Computed values

## Ga2Ir3Y (space group P6/mmm), (10-10) surface, top layer a half layer of Ir, then Ga
r²SCAN results
surface formation energy: 1.93 J/m^2

## Bi4Ba10O3 (space group I4/mmm), (101) surface, top layer a half layer of BaO, then Ba, BaO and Ba
r2SCAN+rVV10 results
surface formation energy: 0.56 J/m^2

## Mg2Ta2O7 (space group P-1), (001) surface, ending in O over O and Ta
r²SCAN results
surface formation energy: 1.25 J/m^2

## Al3Ni2Tm (space group P6/mmm), (10-10) surface, top layer a half layer of Al, then Ni
r²SCAN results
surface formation energy: 1.82 J/m^2

## PtCaSi (space group Pnma), (001) surface, top layer Ca, then Pt
r²SCAN results
surface formation energy: 1.34 J/m^2

## CsCl-type CdGd (space group Pm-3m), (110) surface, top layer CdGd, then CdGd
r²SCAN results
surface formation energy: 0.96 J/m^2

## NdP (neodymium phosphide) (space group Fm-3m), (111) surface, top layer a half layer of P, then Nd
r²SCAN results
surface formation energy: 1.79 J/m^2

## PbRbIO6 (space group P6_322), (10-12) surface, top layer O, then O
r²SCAN results
surface formation energy: 0.71 J/m^2

## Zr3Al4C6 (space group R-3m), (10-17) surface, ending in Al over C and C
r²SCAN results
surface formation energy: 1.73 J/m^2

## Al8Ir2V (space group Immm), (100) surface, top layer Al8Ir2V, then Al8Ir2V
r²SCAN results
surface formation energy: 1.87 J/m^2

## beta-gallium oxide, (001) surface, top layer O, then Ga
r²SCAN results
surface formation energy: 1.35 J/m^2

## CoWB (space group Pnma), (210) surface, top layer B, then W
r²SCAN results
surface formation energy: 3.41 J/m^2